r2SCAN on HSE06 geometries predicts that silver replacing silicon in beta-Si₃N₄ (charge +1, spin 2, about Cs symmetry, nucleus: N with 2 Si at 1.71 Å and 1 Ag at 2.05 Å, 3.08 Å from the atom with the most spin) (remark: the ground state is unsure; in a test radical the isotropic part was over 25% off the all-electron value) has an isotropic ¹⁴N hyperfine coupling a of 10.3 MHz and an axial ¹⁴N hyperfine coupling b (A∥ = a + 2b) of 5.13 MHz.

r2SCAN+rVV10 gives the band of the antisymmetric C-H stretch of CH3 bonded to N (the lower in wavenumber of 2 such; 2 modes per cell) at the reacting site after the step SiMe3(NMe2) → SiMe3* + NMe2* on uncovered GaAs(110) (1.4 nm² cell) (remark: the product may have lower forms) a harmonic wavenumber (intensity-weighted mean) of 2950 cm-1, an anharmonic wavenumber (Morse estimate) of 2819 cm-1 and a harmonic wavenumber with D in place of H of 2183 cm-1.

PBE0-D3(BJ) on r2SCAN+rVV10 geometries gives one Kr atom in La₂Si₂O₇ in the amorphous state (at one cell's bottleneck, in a ring of 5 La, 1 Si and 6 O atoms, centred 1.79 Å from the nearest atom of the undisturbed glass, closest contact Kr to O 2.61 Å) (remark: not checked against measurements; a learned potential made the glass; bonds of the glass change; the energy may include a settling of the glass; a lower path may be missing) a barrier to permeation (highest point of the easiest path through the glass, relative to the free gas) of 3.79 eV and a barrier to diffusion (highest point of the easiest path through the glass, relative to the lowest site) of 3.42 eV.

r2SCAN-D4//ωB97X-D3(BJ) gives the gas-phase dissociative electron attachment e⁻ + Se(OH)(OtBu) → Se(OtBu) + OH⁻ (remark: not checked against measurements) a thermochemical threshold energy at 0 K of 1.15 eV.

HSE06 ΔSCF on r2SCAN+rVV10 geometries gives a Br atom (bonded to Si, and to 2 Hf of the surface) of intact adsorbed SiBr4 on hydroxylated monoclinic HfO2(-111), with 2.3 terminal OH and 2.3 bridging OH per nm² (coverage 0.76 per nm²) (remark: not checked against measurements; partly dissociated, with a bond stretched by over 18%; at best metastable, as a reacted form is lower) a core-level Br 3d5/2 binding-energy shift (relative to Br bonded to Si in gaseous SiBr4) of -2.81 eV.

ωB97X-V gives the entrance-channel complex of the protolysis ReCl₅(g) + CH₃CH(CH₃)OH(g) → Re(CH₃CH(CH₃)O)Cl₄(g) + HCl(g) (triplet) a Re-Cl distance (bond that the reaction breaks) of 2.33 Å, a Re-Cl Mayer bond order (bond that the reaction breaks) of 0.96, a H-O distance (bond that the reaction breaks) of 0.97 Å, a H-O Mayer bond order (bond that the reaction breaks) of 0.91, a Re-O distance (bond that the reaction forms) of 2.17 Å and a Re-O Mayer bond order (bond that the reaction forms) of 0.40.

DD-PBE0 on HSE06 geometries predicts that technetium replacing zinc in ZnO (charge +2, spin 1/2, about Cs symmetry, nucleus: Zn with 4 O at 1.92 to 2.10 Å, 3.04 Å from the atom with the most spin, mean of 2 alike) (remark: the ground state is unsure) has a quadrupole coupling eQVzz/h of ⁶⁷Zn of 31.4 MHz and a net spin on the atom (in its Voronoi cell) of 0.002 electrons.

G0W0@ωB97X-D3(BJ)//ωB97X-D3(BJ) gives gaseous SiCpMe3 (name: (cyclopentadienyl)trimethylsilane) a binding energy of occupied level 13 (counted from the highest, with levels of like energy grouped) of 17.6 eV and a binding energy of occupied level 14 (counted from the highest, with levels of like energy grouped) of 18.0 eV.

harmonic transition-state theory on optB88-vdW//rev-vdW-DF2 predicts that *Al(CH₃)Cl → *Al(CH₃) + *Cl on the Al/Ru-terminated RuAl(110) facet (remark: the same calculation in rev-vdW-DF2 missed its lab check on barriers) has a log10 of the forward rate constant in s⁻¹ (200 °C) of 11.3, a log10 of the forward rate constant in s⁻¹ (300 °C) of 11.5, a log10 of the forward rate constant in s⁻¹ (400 °C) of 11.6 and a log10 of the backward rate constant in s⁻¹ (300 °C, per site at unit coverages) of 11.2.

HSE predicts that an O vacancy near the interface of nitrided SiO2 on 4H-SiC(11-20) (4.6 Å into the amorphous SiO2 from interface 1, at a site bonded to 2 Si) (remark: one site in one model) has a net spin moment (charge state 0) of 0.00 μB and a shortest distance across the vacancy, Si-Si (charge state 0) of 2.41 Å.

GGA-PBEsol predicts that the band of the umbrella of CH3 bonded to C (2 modes per cell) at the reacting site after the step AlMe2(OiPr) → AlMe(OiPr)* + Me* on adsorbate-free Ru(0001) (1.0 nm² cell) (remark: such values missed their lab check in r2SCAN+rVV10; the product may have lower forms) has a harmonic wavenumber (intensity-weighted mean) of 1327 cm-1.

r²SCAN predicts that an In atom (bonded to 5 O; 2.58 Å from the defect) at interstitial H (charge -1; as a hydroxyl; nearest metals Ga at 2.5 Å, Ga at 2.5 Å, In at 2.6 Å, In at 2.7 Å and In at 2.8 Å) in amorphous In-Ga-Zn-O (In:Ga:Zn = 4:1:1) (remark: such values missed their lab check, which had only other elements; a learned potential made the glass; the structure isn't a minimum in HSE06; metals trap two of the electrons, and in HSE06 such forms are almost never as stable as charge +1) has a quadrupole coupling C_Q of ¹¹⁵In of 220 MHz and a field-gradient asymmetry η of 0.70.

HSE gives polar orthorhombic (space group No. 29) HfO₂ with Mg on 3.12% of cation sites, compensating V_O on 1.56% and uncompensated V_O on 1.56% of O sites (stress-free, one quasi-random Hf31MgO62 cell, single domain, axis 1 the long one and 3 along the polarization as counted from fluorite) (remark: not checked against measurements) an elastic constant C44 of 91 GPa, an elastic constant C55 of 81 GPa and an elastic constant C66 of 122 GPa.

r2SCAN+rVV10//rev-vdW-DF2 gives the reaction Al(C2H5)3Cl* + ZrCpCl2* → Zr(C2H5)CpCl2* + Al(C2H5)2Cl* on Al-terminated D023-ZrAl3(110) (remark: this method puts whole depositions too far uphill; a bond is so stretched that an adsorbate may be little more than its pieces) a reaction energy (each species adsorbed separately) of -0.19 eV.

HSE predicts that an O vacancy holding one H in amorphous In-La oxide (In:La = 5:1) (mean over sites, Fermi level at the conduction band minimum, against ½O2 and ½H2) (remark: a learned potential made the glass; not checked against measurements) has a formation energy (charge +1) of 2.97 eV.

r²SCAN predicts that an O atom (bonded to 3 In and 1 Zn; 3.99 Å from the defect) at an O vacancy (charge 0; the missing O was bonded to 3 In and 1 Zn; nearest metals Zn at 1.8 Å, In at 1.8 Å, In at 2.5 Å, In at 2.7 Å and Zn at 3.8 Å) in amorphous indium-zinc oxide (2:1 In:Zn) (remark: not checked against measurements; a learned potential made the glass; with the core hole its sign may differ) has an initial-state O 1s binding-energy shift (relative to its element's mean in the defect-free film) of -0.20 eV and an initial-state O 1s binding-energy shift (relative to the same atom without the defect) of -0.43 eV.

r²SCAN gives beryllium replacing gallium neighboring scandium replacing gallium in GaN (charge -1, atom: N with 1 Be at 1.79 Å, 2 Ga at 1.92 Å and 1 Sc at 2.04 Å, 1.8 Å from the defect) a Bader charge of N (ground state) of -1.79 e and a change in the Bader charge of N (from the perfect crystal) of -0.18 e.

LAK ΔSCF on r2SCAN geometries predicts that the O atom (of those within 4 Å) whose 1s level changes most at an O vacancy holding one H (charge -1; with two electrons trapped on metals) in amorphous indium-gallium oxide (3:1 In:Ga) (remark: not checked against measurements; a learned potential made the glass; without the cell's charged background, about 0.2 eV higher per unit of positive charge; most sites may ionize in a larger cell; some sites aren't minima in HSE06; some sites include a lasting rearrangement of the glass; most sites are probably less stable than at charge +1) has a core-level O 1s binding-energy shift (relative to its element's mean in the defect-free film, mean over 18 sites) of -0.30 eV, a core-level O 1s binding-energy shift (relative to its element's mean in the defect-free film, lowest of 18 sites) of -0.90 eV, a core-level O 1s binding-energy shift (relative to its element's mean in the defect-free film, highest of 18 sites) of 0.51 eV, a core-level O 1s binding-energy shift (relative to its element's mean in the defect-free film, mean over the 5 sites where it's bonded to 2 In and 1 Ga) of -0.12 eV, a core-level O 1s binding-energy shift (relative to its element's mean in the defect-free film, mean over the 7 sites where it's bonded to 3 In) of -0.66 eV and a core-level O 1s binding-energy shift (relative to its element's mean in the defect-free film, mean over the 3 sites where it's bonded to 3 In and 1 Ga) of -0.08 eV.

G0W0@ωB97X-D3(BJ)//ωB97X-D3(BJ) gives gaseous C2H3Cl (name: chloroethylene) (remark: not checked against measurements) a binding energy of occupied level 8 (counted from the highest, with levels of like energy grouped) of 24.1 eV and a binding energy of occupied level 9 (counted from the highest, with levels of like energy grouped) of 27.1 eV.

HSE predicts that N_O point defect close to the interface of amorphous Al₂O₃ on amorphous InGaZnO₄ (0.6 Å into the amorphous InGaZnO4 from interface 2, at a site bonded to 1 Al + 1 Ga + 1 In) (remark: one site in one model; the glass itself may hold the carrier; this method missed its lab check) has a transition level above valence band of amorphous InGaZnO4 (0/-1) of 2.26 eV, a transition level below conduction band of amorphous InGaZnO4 (0/-1) of 0.36 eV, a transition level above valence band of amorphous Al2O3 (0/-1) of 2.14 eV and a transition level below conduction band of amorphous Al2O3 (0/-1) of 3.30 eV.

HSE predicts that a Ga atom (bonded to 1 H at 1.86 Å and 4 N at 1.97 to 2.02 Å; bonded to the added H; 5.8 Å into the Al0.25Ga0.75N from the interface at the metal face (0001) of Al0.25Ga0.75N) at interstitial H (charge -1; 5.1 Å into the Al0.25Ga0.75N from the interface at the metal face (0001) of Al0.25Ga0.75N) in a stack of Si₃N₄/Al₀.₂₅Ga₀.₇₅N (polar faces) (remark: one small model of the interface) has an intrinsic-atomic-orbital (IAO) charge of Ga (ground state) of 0.82 e.

HSE predicts that lithium replacing magnesium neighboring sodium replacing magnesium in MgO (charge 0, spin 1, about C2v symmetry, nucleus: Mg with 6 O at 2.03 to 2.13 Å, 2.03 Å from the atom with the most spin, mean of 2 alike) (remark: HSE06, which gave the structure, may spread the hole too far; the isotropic part lacks core polarization) has an isotropic ²⁵Mg hyperfine coupling a of 1.92 MHz and an axial ²⁵Mg hyperfine coupling b (A∥ = a + 2b) of -0.21 MHz.

r2SCAN on r2SCAN+rVV10 geometries predicts that the reaction Si-H + HBr → Si-Br + H2 of one molecule with one Si-H bond in hydrogenated amorphous silicon, with 10% H (modelled as H12Si108) (at one 1.5 Å bond picked as typical, with the attacked Si bonded to H at 1.50, Si at 2.33, Si at 2.35 and Si at 2.48 Å, and the leaving H to 1 Si) (remark: the same calculation in r2SCAN+rVV10 missed its lab check on reaction energies; a learned potential made the glass; some cells of the glass have a lower form) has a reaction energy (from the free gas and the empty glass, with the by-product removed to the gas, negative if favourable) of -0.11 eV.

RPBE//rev-vdW-DF2 gives SiH₂I₂* → SiH₂I* + I* on Co/Si-terminated CoSi(100) with 1.9 (Cp) per nm² already adsorbed (1.56 nm² cell) (remark: it may split as it lands; the barrier may be too high, as the path starts above the reactants' lowest state) an activation barrier from the adsorbed reactant of 0.57 eV.